compound, space group, method, m_e* [mₑ]
BaSrBiTaO6, "P21, monoclinic", r2SCAN, 1.02
Cs2NiVBr6, "Fm-3m, cubic", r2SCAN+U+rVV10, 1.81
ThZrSe6, Pm, "r2SCAN, without spin-orbit coupling", 0.35
NaMgAs, "P4/nmm, tetragonal", r2SCAN, 0.17
SnNCl, "Pmmn, orthorhombic", r2SCAN, 0.28
Na3AgS2, "Ibam, orthorhombic", r2SCAN, 0.42
CuSe2Cl, "P21/c, monoclinic", r2SCAN+rVV10, 0.95
Cs2SbCl6, I41/amd, r2SCAN, 11.62
CsHg2AsI2, "P-4m2, tetragonal", r2SCAN+rVV10, 0.13
CaMg3GeN4, "Cm, monoclinic", r2SCAN, 0.27
Hg2SiSe4, "I-4, tetragonal", r2SCAN+rVV10, 0.15
MnSbO4, Cmmm, r2SCAN+rVV10, 6.80